At the DD-r2SCAN level, a defect pair of C at a substitutional site and the Cl interstitial in Si (net spin moment: 1 μB for charge 0, 0 μB for charge -1, metastable defect configuration for charge -1) (remark: one charge would lose its carrier to a band; such barriers missed their lab check, and real ones can be far lower) shows a classical electron capture barrier at charge 0 from the configuration coordinate diagram of 0.05 eV and a Marcus electron-capture barrier, q = 0 of 0.05 eV.
At the HSE06 level, In replacing Sn in α-SnO (P4/nmm, no. 129) (using elemental reference phases for the atomic chemical potentials) (remark: an unsure finite-size correction; not checked against measurements) shows a formation energy (E_F = E_g/2) of 0.20 eV.